First-principles data

Formula, Space group, System, Method, Remark, Electron affinity [eV]
triclinic AsSSi, "P-1, No. 2", "atomically thin sheet, 1-layer slab", rev-vdW-DF2, -, 3.9
rhombohedral NdRbS2 (11-20), "R-3m, No. 166", 4.1 Å thin film, MGGAC, -, 2.4
monoclinic S4SnTe, "P2/m, No. 10", "atomically thin sheet, 4L", DFT (LDA), -, 5.4
orthorhombic O4Sn3Zn, "Amm2, No. 38", "atomically thin sheet, 1-layer slab", rVV10, doubtful, 2.6
cubic BaF6Sn (001), "Fm-3m, No. 225", 13.6 Å thin film, TASK, -, 1.5
tetragonal AgCl3Na2 (100), "I4/mmm, No. 139", 7.8 Å thin film, AM05, -, 2.4
tetragonal BaOSb2Sr3 (100), "I4mm, No. 107", 5.0 Å thin film, DFT-r2SCAN, -, 1.4
hexagonal Br3La (0001), -, 15.6 Å thin film, sX-LDA, -, 3.1
monoclinic CdCu2GeSTe3 (010), "Cm, No. 8", 4.2 Å thin film, DFT-HSE06, -, 3.8
NH4At, P-43m, "(110) surface, 15.4 Å film", HISS, -, 2.2
LiAlP2S6, C2/c, "sheet, 1 layer", HSE06+D3, -, 3.2
trigonal HfS6Zr2 (11-20), "P-3m1, No. 164", 4.7 Å thin film, DFT-HSE06, -, 4.6
rhombohedral PbSnTe2 (11-20), "R3m, No. 160", 6.6 Å thin film, MS2, -, 3.9
monoclinic S2Se4Sn2Ti, "C2/m, No. 12", "atomically thin sheet, 1-layer slab", r2SCAN+SOC, -, 5.7
AuBiO2, -, "(001) film, about 12 Å thick (on the ordered crystal's own axes), with Sb for the outermost Bi", DFT (LDA), -, 4.1
tetragonal At6Rb2Te (101), "I4/m, No. 87", 6.7 Å thin film, HSEsol, -, 4.1